Computed values

Formula  Symmetry  System  Theory  Remark  Result
Rb2LiAlF6  P-3m1  -  PBEsol  -  direction-averaged hole mass m_h (harmonic mean) 6.650 m₀; arithmetic mean of the Voigt and Reuss shear moduli 8.93 GPa; polycrystalline Young's modulus (Hill) 23.93 GPa; single-crystal elastic constant C11 49.29 GPa; single-crystal elastic constant C12 17.65 GPa
Lu4SnGeTe2  I-4  -  PBEsol  doubtful: the gap is so narrow that the bands may be inverted  direction-averaged hole mass m_h (harmonic mean) 0.396 m₀
LiHf2N3  C2/m  -  PBEsol  doubtful: it relaxed to a cell whose proportions differ from the given one's by over 8%  direction-averaged hole mass m_h (harmonic mean) 0.747 m₀
RaAg2SiSe4  I222  -  PBEsol  -  direction-averaged hole mass m_h (harmonic mean) 0.321 m₀; arithmetic mean of the Voigt and Reuss shear moduli 13.44 GPa; polycrystalline Young's modulus (Hill) 35.96 GPa; Poisson's ratio (Voigt–Reuss–Hill average) 0.338; longitudinal acoustic velocity (polycrystalline average) 2.970 km/s
SrPb2F6  Immm  -  r2SCAN  doubtful  direction-averaged hole mass m_h (harmonic mean) 3.293 m₀
SnGeS2Se2  P21/m  2D sheet, 3 layers thick  rev-vdW-DF2  -  direction-averaged hole mass m_h (harmonic mean) 0.423 m₀
Ca4Bi2AsPO12  Cm  -  r2SCAN+D4  doubtful  direction-averaged hole mass m_h (harmonic mean) 7.034 m₀
SrB2C2  I4/mcm  -  GAM  doubtful  direction-averaged hole mass m_h (harmonic mean) 0.539 m₀
Y2O2BrI  P4mm  2D sheet, 2 layers thick  r2SCAN+D3(BJ)-ATM  -  direction-averaged hole mass m_h (harmonic mean) 0.500 m₀
Au2AlGaS4  I222  -  r2SCAN+D3(BJ)  -  direction-averaged hole mass m_h (harmonic mean) 0.289 m₀; arithmetic mean of the Voigt and Reuss shear moduli 18.31 GPa; polycrystalline Young's modulus (Hill) 46.25 GPa; alloy formation enthalpy from the Ibam parent compounds AuAlS2 and AuGaS2 2.312 meV/atom; Poisson's ratio (Voigt–Reuss–Hill average) 0.263
Hf3TiS5Se3  Cm  2D sheet, 2 layers thick  rVV10  -  direction-averaged hole mass m_h (harmonic mean) 0.217 m₀
ZnV2O6  Amm2  -  OFR2  doubtful  direction-averaged hole mass m_h (harmonic mean) 1.711 m₀
Bi2SnO5  Cmc21  -  AM05  -  direction-averaged hole mass m_h (harmonic mean) 2.745 m₀
K2MnHgCl6  P-1  -  HSE06  not the ground state; doubtful  direction-averaged hole mass m_h (harmonic mean) 0.811 m₀
Zn4Hf3SnO12  P-1  -  PBEsol  doubtful  direction-averaged hole mass m_h (harmonic mean) 1.027 m₀
Mg3Te2Se  Immm  -  LAK  -  direction-averaged hole mass m_h (harmonic mean) 0.517 m₀; alloy formation enthalpy from the Fm-3m parent compounds MgSe and MgTe 27.67 meV/atom
Ga4Se3Te3  Cm  -  rMS-RPBEl  doubtful  direction-averaged hole mass m_h (harmonic mean) 0.923 m₀
CuGa2AsSe2  Cmc21  -  r2SCAN+SOC  -  direction-averaged hole mass m_h (harmonic mean) 1.445 m₀
KLi2AcBi2  P-3m1  -  r2SCAN-L  -  direction-averaged hole mass m_h (harmonic mean) 0.237 m₀
ZnHfO3  R-3  -  HSE06  doubtful  direction-averaged hole mass m_h (harmonic mean) 1.509 m₀
rhombohedral KNbO3  -  -  MVS  doubtful  direction-averaged hole mass m_h (harmonic mean) 1.667 m₀
Cu2HfS3  P21/m  -  PBEsol  -  direction-averaged hole mass m_h (harmonic mean) 0.463 m₀; arithmetic mean of the Voigt and Reuss shear moduli 28.64 GPa; polycrystalline Young's modulus (Hill) 73.92 GPa; Poisson's ratio (Voigt–Reuss–Hill average) 0.291; longitudinal acoustic velocity (polycrystalline average) 3.996 km/s
KPb2C2O6F  P63/mmc  2D sheet, 2 layers thick  r2SCAN+D3(BJ)  -  direction-averaged hole mass m_h (harmonic mean) 1.943 m₀
Cd2AlIn3O8  R-3m  -  SCAN+rVV10  doubtful  direction-averaged hole mass m_h (harmonic mean) 1.475 m₀